compound	symmetry	system	functional	remark	result
(11-20)-oriented ReZnF6 surface	R-3, no. 148	thickness t = 12.9 Å	PBEsol	-	largest local magnetic moment (spin contribution) 1.696 μ_B
(100)-oriented LaGe surface	Cmcm, no. 63	thickness t = 6.8 Å	r2SCAN	-	density of states within about 0.2 eV of the Fermi energy 0.899 states/eV per atom
AlZn2AgLa4	R-3m, no. 166	Sn-on-Al substitution, 1/4 substitution	PBEsol	-	density of states within about 0.4 eV of the Fermi energy 0.943 states/eV per atom
InZnCo4Mn2	P4/mmm, no. 123	-	PBEsol	-	volume per atom 11.9 Å3/atom
(100)-oriented GaY3Si3 surface	Imm2, no. 44	thickness t = 9.7 Å	r2SCAN+SOC	doubtful: it includes the strain energy of another functional's geometry	surface formation energy 1.24 J m-2
ZrTiCSe	P63mc	-	TM	-	density of states within about 0.4 eV of the Fermi energy 0.288 states/eV per atom
(110)-oriented Hf5CN4 surface	C2/m, no. 12	thickness t = 12.1 Å	r2SCAN+SOC	-	density of states within about 0.2 eV of the Fermi energy 0.281 states/eV per atom
Ga7Ni5Sc	C2, no. 5	neutral Sc-on-Ga antisite (next to 5 Ga, 5 Ni and 2 Sc), 26-site supercell	PBEsol	-	density of states within about 0.4 eV of the Fermi energy 0.518 states/eV per atom